Simulation summary

Calculations on a wurtzite Zn0.67Mg0.33O(0001) capacitor with Ti(0001) electrodes under short-circuit boundary conditions (8 cation planes thick, ordered alloy with zigzag chains of the rarer cation, hcp Ti strained to fit the film, single domain, at the interface that the polarization points away from) with r2SCAN+rVV10 (remark: not checked against measurements; an electrode reconstructed; an interface reacted) yield an areal density of contacts from the film's O to the electrode's Ti of 51.4 per nm², a shortest length of contacts from the film's O to the electrode's Ti of 1.96 Å, a mean length of contacts from the film's O to the electrode's Ti of 2.06 Å, an areal density of contacts from the film's Zn to the electrode's Ti of 22.0 per nm², a shortest length of contacts from the film's Zn to the electrode's Ti of 2.56 Å and a mean length of contacts from the film's Zn to the electrode's Ti of 2.87 Å.